Simulation summary

With r²SCAN, we obtain for the (010) surface of Y7Pd2S2 (Imm2) (22.3 Å film) a surface formation energy of 1.4 J m⁻².
With PBEsol, we obtain for the (110) surface of Ta3W2Ru (P4/mmm) (6.8 Å film) a surface formation energy of 3.2 J m⁻².
Calculations on a (100)-oriented surface of NiS₂ (Pnnm, No. 58) (4.5 Å thick film) with LDA (remark: doubtful: it includes the strain energy of another functional's geometry) yield a surface formation energy of 1.0 J m⁻².
Calculations on the (10-11) surface of Pu2O2S (P-3m1) (8.8 Å film) with r²SCAN (remark: doubtful: the cell isn't fully relaxed) yield a surface formation energy of 1.2 J m⁻².
With PBEsol, we obtain for the (100) surface of Pb2SeTe (Pmn21) (6.8 Å film) a surface formation energy of 0.5 J m⁻².
Calculations on the (101) surface of Ti5Sb3 (I4/mcm) (9.6 Å film) with HSE06 (remark: doubtful: it includes the strain energy of another functional's geometry) yield a surface formation energy of 1.0 J m⁻².
Calculations on a (101)-oriented surface of Ta₅Cu₄Ge₄ (I4/m, No. 87) (6.9 Å thick film) with HSE06 (remark: doubtful: it includes the strain energy of another functional's geometry) yield a surface formation energy of 2.3 J m⁻².
With MACE-MPA-0 (machine-learned potential), we obtain for a (001)-oriented surface of perovskite SrSnO₃ (Pnma, No. 62) (5.7 Å thick film) (remark: doubtful) a surface formation energy of 1.0 J m⁻².
With r²SCAN, we obtain for the (101) surface of Pd2AgCu3 (P4/mmm) (11.4 Å film) a surface formation energy of 1.7 J m⁻².
With HISS, we obtain for the (110) surface of Cu2AlTeSe2 (Cmc21) (11.9 Å film) (remark: doubtful: it includes the strain energy of another functional's geometry) a surface formation energy of 0.4 J m⁻².
With HSE06, we obtain for the (11-20) surface of Pd3AuSn6 (R-3m) (8.8 Å film) (remark: doubtful: it includes the strain energy of another functional's geometry) a surface formation energy of 0.7 J m⁻².
Calculations on the (001) surface of Mn2VS4 (C2/m) (10.4 Å film) with HSE06 (remark: doubtful: it includes the strain energy of another functional's geometry) yield a surface formation energy of 1.0 J m⁻².
Calculations on a (10-11)-oriented surface of Ba₂Au₃ (R-3m, No. 166) (12.2 Å thick film) with r²SCAN yield a surface formation energy of 0.7 J m⁻².
With r²SCAN, we obtain for the (110) surface of Sc3Te2Se2 (C2/m) (3.7 Å film) a surface formation energy of 0.6 J m⁻².
Calculations on a (100)-oriented surface of YRhAu₂ (I4/mmm, No. 139) (8.0 Å thick film) with r²SCAN+SOC yield a surface formation energy of 1.6 J m⁻².
Calculations on a (10-11)-oriented surface of Ti₃In₂ (R-3m, No. 166) (7.8 Å thick film) with PBEsol yield a surface formation energy of 1.7 J m⁻².
With HISS, we obtain for a (010)-oriented surface of MgBe₂Te₃ (Cc, No. 9) (12.6 Å thick film) (remark: doubtful: it includes the strain energy of another functional's geometry) a surface formation energy of 0.4 J m⁻².
Calculations on the (100) surface of NaBGeO4 (I-4) (4.8 Å film) with SevenNet-0 (machine-learned potential) yield a surface formation energy of 0.5 J m⁻².
With PBEsol, we obtain for a (110)-oriented surface of MgYHgTl (F-43m, No. 216) (7.6 Å thick film) a surface formation energy of 0.8 J m⁻².
Calculations on the (110) surface of Hf3Pd5 (P4/mmm) (4.8 Å film) with r²SCAN yield a surface formation energy of 1.6 J m⁻².
With r²SCAN, we obtain for the (010) surface of Sc2TiRu3Si3 (Amm2) (17.4 Å film) a surface formation energy of 2.3 J m⁻².
Calculations on a (010)-oriented surface of Cu₂SiS₃ (Imm2, No. 44) (10.8 Å thick film) with PBEsol yield a surface formation energy of 0.3 J m⁻².
With PBEsol, we obtain for a (010)-oriented surface of IrIn₃ (Pnma, No. 62) (12.5 Å thick film) a surface formation energy of 1.0 J m⁻².
Calculations on a (100)-oriented surface of CuAuSn (I4/mmm, No. 139) (4.1 Å thick film) with LDA yield a surface formation energy of 1.4 J m⁻².
With HSE06, we obtain for a (001)-oriented surface of CaPt₄Ge₂ (P4₂/mnm, No. 136) (9.8 Å thick film) (remark: doubtful: it includes the strain energy of another functional's geometry) a surface formation energy of 1.5 J m⁻².
With SevenNet-l3i5 (machine-learned potential), we obtain for the (100) surface of LaNbPO (P4/nmm) (12.0 Å film) a surface formation energy of 1.1 J m⁻².
Calculations on the (010) surface of Sr3As2 (Immm) (8.9 Å film) with PET-OMAD-S (machine-learned potential) yield a surface formation energy of 0.4 J m⁻².
Calculations on the (110) surface of Au5Ag4Al (P4/mmm) (8.3 Å film) with r²SCAN+rVV10 (remark: doubtful: it includes the strain energy of another functional's geometry) yield a surface formation energy of 1.3 J m⁻².
Calculations on the (11-20) surface of BaPtAl2 (R3m) (4.4 Å film) with HSE06 (remark: doubtful: it includes the strain energy of another functional's geometry) yield a surface formation energy of 0.9 J m⁻².
With r²SCAN, we obtain for a (110)-oriented surface of B2 NpAs (9.7 Å thick film) (remark: doubtful: it includes the strain energy of another functional's geometry) a surface formation energy of 0.6 J m⁻².
With r²SCAN, we obtain for a (100)-oriented surface of SrVCoP₂ (I-4m2, No. 119) (5.7 Å thick film) (remark: doubtful: it includes the strain energy of another functional's geometry) a surface formation energy of 1.5 J m⁻².
Calculations on a (100)-oriented surface of CaAlSiN₃ (P2₁, No. 4) (9.8 Å thick film) with r²SCAN yield a surface formation energy of 1.6 J m⁻².